Calculated properties

Within r²SCAN+rVV10, NaAg2RuBr8 (sodium silver ruthenium bromide) (#10) is found to have a N(E_F) of 0.47 per eV per atom.
Within r²SCAN, ScPd5Se (P4/mmm) is found to have a N(E_F) of 0.52 per eV per atom.
WNiPd4 (C2/c) was studied in r²SCAN, where its N(E_F) equals 0.83 per eV per atom.
Within r²SCAN, intermetallic Ru2PtGa4 (#139) is found to have a N(E_F) of 0.43 per eV per atom.
Within r²SCAN, intermetallic Ba2Au7Ga (#115) is found to have a N(E_F) of 0.31 per eV per atom.
intermetallic FeCo2Ir9 (#123) was studied in r²SCAN, where its N(E_F) equals 0.83 per eV per atom.
TiTa2Se2S4 (P3m1) was studied in r²SCAN+rVV10, where its N(E_F) equals 0.34 per eV per atom.
Within r²SCAN+rVV10, iodine (#71) is found to have a N(E_F) of 0.47 per eV per atom.
La3Ni3Ga (Cmcm) was studied in r²SCAN, where its N(E_F) equals 0.84 per eV per atom.
BaScOsO6 (barium scandium osmium oxide) (#149) was studied in r²SCAN, where its N(E_F) equals 0.34 per eV per atom.
intermetallic Y3PdCu2Al3 (#189) was studied in r²SCAN, where its N(E_F) equals 0.76 per eV per atom.
Within r²SCAN, Ti3Si (P63/mmc) is found to have a N(E_F) of 0.82 per eV per atom.